First-principles data

With r²SCAN, we obtain for GaAlP2 (space group #160) (at 1.5 GPa) a lattice constant a of 3.842 Å, a lattice constant c of 18.82 Å, a density of 3.286 g/cm³, a mean distance to the nearest neighbour of 2.352 Å, a shortest distance from Al to its first shell of neighbours of 2.350 Å and a longest distance from Al to its first shell of neighbours of 2.354 Å.
With HSE06, we obtain for Ba3Ca2Bi2O2 (space group #115) a lowest optical phonon at the zone centre (negative if imaginary) of -193.0 cm⁻¹.